| formula | space group | functional | remark | E_form [eV per atom] |
|---|---|---|---|---|
| lanthanum rhodium indium germanide La2RhIn4Ge2 | I4/mmm | MACE-MPA-0 (machine-learned potential) | - | -0.6 |
| CdCuAgY3Al3 | P-6 | PET-MAD-S 1.6 (machine-learned potential) | - | -0.5 |
| Sn4Ca2Se3S3 | P2/m | SevenNet-l3i5 (machine-learned potential) | - | -0.9 |
| silver copper phosphide AgCu5P | P4/mmm | DFT-LDA | - | 0.1 |
| SnPt2MoS8 | P2/m | rev-vdW-DF2 | - | -0.5 |
| In2Al2PAsSb2 | Amm2 | PBEsol+D3(BJ) | doubtful: it includes the strain energy of another functional's geometry | -0.1 |
| CuO2F | C222_1 | SevenNet-0 (machine-learned potential) | - | -0.6 |
| intermetallic MgTaRh2 | Fm-3m | RPA@r2SCAN | doubtful: it includes the strain energy of another functional's geometry | -0.5 |
| Pb6Si3C | R3m | r²SCAN | - | 0.7 |
| cesium strontium cadmium antimonide Cs2SrCdSb2 | P-4m2 | GGA-PBEsol | - | -0.6 |
| strontium nitride iodide | R-3m | HSE | - | -1.2 |
| Mg2Hf2Sc | I4/mmm | SevenNet-0 (machine-learned potential) | - | 0.1 |